Calculated properties

- NiSi (Pnma), randomly distributed Al_Si substitutional defects, 12% of Si sites, equivalent to 6.2 per 100 total lattice sites: r²SCAN on PBEsol geometries approximate Ni share of the projected DOS at the Fermi level 82 %, approximate Si share of the projected DOS at the Fermi level 17 %, approximate Al share of the projected DOS at the Fermi level 1 %
- Ni (Fm-3m), freestanding 0.56-nm-diameter nanowire oriented along the [111] direction, 14 atoms per period: RPBE on rescaled PBEsol geometries (remark: a lower magnetic state may have been missed) Fermi-level DOS per atom 2.26 states/(eV atom)
- MoOCl4* dissociation into MoCl4* and O* on the Si-terminated (112) surface of tetragonal MoSi2 with 5.6 preadsorbed I atoms per nm², surface cell area 1.24 nm²: rev-vdW-DF2 (remark: this method missed its lab check on clean surfaces' barriers; the barrier may be too high, as the path starts above the reactants' lowest state; the surface itself rearranges; the layer rearranges into a higher form than its reference, and a lower one may exist; the search may have missed a lower arrangement of the layer; any barrier to entering the layer is left out) transition-state energy referenced to the vapor-phase reactant 0.24 eV
- Ga adatom on Cu(110): transition-state theory on RPBE with r²SCAN+rVV10's prefactor (remark: the same calculation in r2SCAN+rVV10 missed its lab check on barriers) site-to-site jump frequency per path along the second-easiest direction at 25 °C 21 s⁻¹, site-to-site jump frequency per path along the second-easiest direction at 100 °C 3800 s⁻¹, site-to-site jump frequency per path along the second-easiest direction at 250 °C 1.4e+06 s⁻¹, site-to-site jump frequency per path along the second-easiest direction at 400 °C 3.9e+07 s⁻¹
- gaseous Ni(CO)2(N2), name: dicarbonyl(dinitrogen)nickel: CCSD(T)//ωB97X-D3(BJ) (remark: not checked against measurements; a large triples correction) first vertical ionization energy 8.38 eV, adiabatic ionization potential 7.91 eV
- one additional B atom incorporated in an amorphous WN matrix, neglecting quantum-mechanical tunneling, mean for the set of cells: PBEsol + harmonic transition-state theory on rescaled r²SCAN geometries and vibrations (remark: not checked against measurements; a most stable site has a host atom moved to another place, and a lower one may have been missed; one hop may have a higher saddle; an unconverged hop may be higher; for H in metallic glasses such barriers are mostly above the measured ones; a learned potential made the glass; may be off by several orders of magnitude) lg(D/(m²·s⁻¹)) at 25 °C -58.2, lg(D/(m²·s⁻¹)) at 100 °C -47.8, lg(D/(m²·s⁻¹)) at 400 °C -29.4
- amorphous In-Zn oxide (In:Zn = 2:1), O atom (bonded to 4 In; 3.24 Å from the defect) at interstitial H (charge -1; as a hydroxyl; nearest metals In at 2.5 Å, Zn at 2.5 Å, In at 2.6 Å, In at 2.7 Å and In at 3.0 Å): DFT (r2SCAN) (remark: such values missed their lab check; a learned potential made the glass; it may ionize in a larger cell; metals trap two of the electrons, and in HSE06 such forms are almost never as stable as charge +1) ¹⁷O quadrupolar coupling constant C_Q -1.59 MHz, quadrupolar asymmetry parameter ηQ 0.44
- zinc-blende AlAs (F-43m), O on As's site next to a vacancy of Al, charge 0, C3v symmetry, local vibrational mode: the 3rd highest of 5, mostly of atoms other than the defect's O, 2-fold degenerate, in a phonon gap: DFT (r2SCAN) (remark: the ground state's spin is unsure) proportion of the vibrational mode's kinetic energy carried by an Al neighbour 1.92 Å away from the O of the defect (greatest share of 3 such neighbours) 0.12, mode kinetic energy fraction on Al at 1.92 Å from the defect O atom (2nd highest value among 3 such neighbors) 0.11, fraction of the mode's kinetic energy on an Al atom 1.92 Å from the defect's O (3rd largest fraction among 3 such atoms) 0.11, fraction of the mode's kinetic energy on a nearby Al atom (largest contribution among 4 such atoms) 0.06, fraction of the mode's kinetic energy on a nearby Al atom (2nd largest contribution among 4 such atoms) 0.05, fraction of the mode's kinetic energy on a nearby Al atom (3rd largest contribution among 4 such atoms) 0.04
- amorphous In-Zn oxide (In:Zn = 1:3), In atom (bonded to 5 O; 3.56 Å from the defect) at an O vacancy holding one H (charge -1; as H on metal; the missing O was bonded to 1 In and 3 Zn; nearest metals Zn at 1.3 Å, In at 2.0 Å, Zn at 2.1 Å, Zn at 2.3 Å and Zn at 3.1 Å): HSE06 on r²SCAN geometries (remark: such values missed their lab check, which had only other elements; a learned potential made the glass; it may ionize in a larger cell; metals trap two of the electrons, and in HSE06 such forms are almost never as stable as charge +1) C_Q(¹¹⁵In) 131 MHz
- Si at the coincidence interface of Rh(111) with TiN(001), one solute atom per 1.00 nm², matched at 16:11 surface cells, rotated by 4.3°, TiN strained by 2.4% and -0.8%: DFT (r2SCAN) (remark: not checked against measurements; an idealized interface, with no sites tried inside the TiN) energy change on moving the solute from a substitutional site in bulk Rh to the most stable segregation site -0.16 eV
- supported Co6 cluster on low-cristobalite SiO2(101) covered with OSiMe3 at 2.4 groups/nm² and OH at 2.4 groups/nm², lowest-energy flat-lying configuration: r²SCAN+rVV10 (remark: may include a change of the surface itself; a lower flat form between the capping groups may have been missed; the flat form may be barely stable, or a saddle; the flat form isn't level) minimum intra-cluster Co-Co bond length 2.26 Å, closest contact with a surface H atom 1.88 Å, net Bader charge of the cluster 0.06 e, net Hirshfeld spin moment of the cluster 13.9 Bohr magnetons, energy to detach the cluster from the support with its shape held frozen (positive if bound) 0.53 eV
- cod adsorbed on Rh(100), cod: 1,5-cyclooctadiene: RPBE//rev-vdW-DF2 (remark: the same calculation in rev-vdW-DF2 missed its lab check) surface binding energy of the adsorbate, Eb (negative if bound) -0.30 eV, formation energy referenced to gas-phase CH4 and H2 8.99 eV
- ZrC (Fm-3m), Ni_i diffusion: RPBE on r²SCAN geometries (remark: not checked against measurements) 3D migration barrier 0.97 eV, dissolution energy of Ni at the rate-limiting saddle point (reference: bulk nickel) 5.31 eV
- wurtzite ZnO (P63mc), Na on Zn's site next to Na on Zn's site, charge -1, spin 1/2, about Cs symmetry, nucleus: Zn with 4 O at 1.92 to 1.99 Å, 3.08 Å from the atom with the most spin: r²SCAN on HSE06 geometries zinc-67 nuclear quadrupole coupling constant (NQCC) -7.58 MHz, atomic spin population (Voronoi partitioning) 0.002 electrons
- bixbyite Y2O3, Si dopant on an Y site (SiY), charge 0, spin 1/2, on the Y site with 6 O at a mean 2.28 Å, about C1 symmetry, nucleus: O with 1 Si at 1.66 Å and 3 Y at 2.52 to 2.75 Å, 2.65 Å from the atom with the most spin: hybrid DFT (HSE06) (remark: this charge is never the stable one) ¹⁷O isotropic hyperfine coupling constant -36.5 MHz, uniaxial hyperfine constant b of the oxygen-17 nucleus (A∥ = a + 2b) -1.81 MHz, ¹⁷O quadrupole coupling constant -4.13 MHz, electric field gradient asymmetry parameter 0.32, atomic spin population (Voronoi partitioning) 0.052 electrons, local s-channel spin population (PAW-sphere projection) 0.004 electrons
- Ge(100)-(2×1), with one H on each dimer atom, etch step (*Ge)2GeBr2 + Br2(g) → (*Ge)GeBr3 + *GeBr (Br2 breaking the Ge-Ge back bond; once the site has reacted with 1 HBr), 1.28 nm² cell: r²SCAN+rVV10 ZPE(product) − ZPE(separated reactants) 0.01 eV
- Si vacancy near the SiO2/SiC (4H) interface on the polar faces, structure model 4, SiC side of interface 2 between C-face 4H-SiC(000-1) and SiO2, depth 1.3 Å, site with bonds to 4 C: HISS (remark: one site in one model; shallow levels aren't counted; the defect moves or rebonds away from this site; includes a wider rearrangement of the stack) lowest-formation-energy charge state with the Fermi level at the valence band edge of 4H-SiC 2 e, equilibrium charge state at EF = EC in 4H-SiC -1 e
- Ti3SiC2 (P63/mmc), vacancy-mediated migration of Sc, substituting for Si, as a complex with a vacant Si site: optB86b-vdW on r²SCAN geometries (remark: not checked against measurements) solute–vacancy binding energy (positive = attractive) -0.09 eV
- non-crystalline Ga2O3, Ga atom (neighbours O at 1.84, 1.88, 1.92 and 1.99 Å; nearest metal Ga at 2.72 Å; 1.82 Å from the defect) at an O vacancy with one H 2.5 Å away (charge 0; as H on metal; the missing O was bonded to 3 Ga; the metals nearest to the vacant site are Ga at 1.8 Å, Ga at 1.8 Å, Ga at 2.5 Å, Ga at 3.1 Å and Ga at 3.4 Å): DFT (r2SCAN) (remark: a learned potential made the glass; this form is never the stable one in HSE06) l = 0 component of the spin population in the atom's PAW augmentation sphere 0.019 electrons, np↑ − np↓ within the atomic PAW sphere 0.026 electrons, d-projected spin population within the atomic PAW sphere 0.011 electrons
- Si_Ga near the interface of the SiO2-capped polar faces of GaN, in GaN, 3.3 Å from interface 1 (GaN (0001), Ga face, against SiO2), 4 N neighbours: hybrid DFT (HSE06) (remark: one site in one model; this method missed its lab check) A_iso(69Ga) of the atom with the highest spin population, q = 0 3950.8 MHz
- ordered ZnSe0.25S0.75 (P-43m), Pd dopant on a Zn site (PdZn), ordered alloy: hybrid DFT (HSE06) shortest Pd–S bond length, q = -2 2.38 Å, Pd off-site displacement, q = -2 0.87 Å
- gaseous GeMe3(CH2Ph), name: (benzyl)trimethylgermane: G0W0@ωB97X-D3(BJ)//ωB97X-D3(BJ) (remark: not checked against measurements) binding energy of occupied level 17, counted from the highest, with levels of like energy grouped 21.5 eV, binding energy of occupied level 18, counted from the highest, with levels of like energy grouped 21.9 eV, binding energy of occupied level 19, counted from the highest, with levels of like energy grouped 22.8 eV, binding energy of occupied level 20, counted from the highest, with levels of like energy grouped 23.3 eV, binding energy of occupied level 21, counted from the highest, with levels of like energy grouped 24.0 eV, binding energy of occupied level 22, counted from the highest, with levels of like energy grouped 26.3 eV
- gas-phase protolysis TaH3Cp2 + HI → TaH2Cp2I + H2: PW6B95-D3(BJ)//ωB97X-D3(BJ) (remark: the same calculation in ωB97M-V missed its lab check on transition metals' reaction enthalpies) ΔH of reaction at 298 K -104.9 kJ mol⁻¹
- amorphous In-Ga-Zn-O (In:Ga:Zn = 3:1:1), O atom (bonded to 3 In at 2.07 to 2.17 Å), pristine, quenched model 8: LAK on r²SCAN geometries (remark: such values missed their lab check; a learned potential made the glass) ¹⁷O quadrupolar coupling constant C_Q 4.00 MHz
- gas-phase reaction MoO2Br2 + Si(NH2)3 → MoOBr2 + Si(O)(NH2)3, second reactant: a molecular model of a K centre, which is a threefold Si with an unpaired electron; surface modeled: silicon nitride: PW6B95-D3(BJ) on a saddle from the learned potential OrbMol-v2 (remark: not checked against measurements; DFT didn't confirm this saddle) transition-state electronic energy relative to the separated reactants (doublet path, step 2 of 2) 63.8 kJ/mol
- In-Ga-O in the amorphous phase (In:Ga at. ratio 3:1), In atom (bonded to 6 O; 2.61 Å from the defect) at interstitial H (charge +1; as a hydroxyl; nearest metals Ga at 2.4 Å, In at 2.6 Å, In at 2.7 Å, In at 2.9 Å and In at 3.1 Å): DFT (r2SCAN) (remark: such values missed their lab check, which had only other elements; a learned potential made the glass) C_Q(¹¹⁵In) 71 MHz, quadrupolar asymmetry parameter ηQ 0.61
- gaseous SnMeEt, name: ethyl(methyl)tin: G0W0@ωB97X-D3(BJ)//ωB97X-D3(BJ) binding energy of occupied level 1, counted from the highest, with levels of like energy grouped 8.0 eV
- interstitial H in amorphous Sn-Zn oxide (Sn:Zn = 1:2), mean over sites: HSE06 + transition-state theory with r²SCAN prefactors (remark: a learned potential made the glass; not checked against measurements; in r2SCAN it would probably ionise first at some sites) log10 hopping rate [s⁻¹], easiest (lowest-Ea) H hop among metals, charge -1, 100 °C 0.2, log10 hopping rate [s⁻¹], easiest (lowest-Ea) H hop among metals, charge -1, 250 °C 3.9, log10 hopping rate [s⁻¹], easiest (lowest-Ea) H hop among metals, charge -1, 400 °C 6.0
- hydrogen loss from adsorbed CH3OH (CH3OH* → CH3O* + H*) on the Ru(0001) slab carrying 1.9 preadsorbed C5H4Me groups per nm², surface cell area 1.59 nm²: harmonic transition-state theory on rev-vdW-DF2 (remark: this method missed its lab check on clean surfaces' barriers; any barrier to entering the layer is left out) log10(reaction probability per collision from the gas) at 300 °C, site blocking by the layer ignored -2.2
- Sc at a Σ17(530)[001] STGB of bcc Mo, Mo substitutional site, 1.9 Å off the boundary plane, 1 solute/0.87 nm²: DFT (r2SCAN) (remark: this method missed its lab check) ΔE_seg (bulk Mo substitutional reference, negative = exothermic segregation) -0.33 eV
- Ga3AlP4 (P-43m), Pd on Al's site, an ordered alloy: hybrid DFT (HSE06) photoluminescence linewidth at 300 K for recombination of a conduction-band electron with the defect in charge state 0 0.26 eV
- unsaturated bond on a Si atom bonded to three O atoms, close to the interface of SiO2 on Si0.5Ge0.5(001) strained to match Si, 3.6 Å into the amorphous SiO2 from interface 2, total charge 0, reaction: Si• + H2S → Si-SH + H: HISS (remark: one path at one site in one model; not checked against measurements) energy of the initial state with respect to the neutral dangling bond plus free H2S 0.07 eV, transition-state energy relative to the isolated neutral dangling bond and gas-phase H2S 0.28 eV, final-state energy on the reaction path, measured from the unreacted neutral dangling bond and isolated H2S 0.12 eV